| Crystal | Symmetry | Theory | Mean Bader charge on yttrium atoms [e] | Mean Bader charge on silver atoms [e] | Mean Bader charge on gold atoms [e] |
|---|---|---|---|---|---|
| monoclinic Au3AgY | P21/m, no. 11 | DFT (r2SCAN) | 1.82 | -0.03 | -0.60 |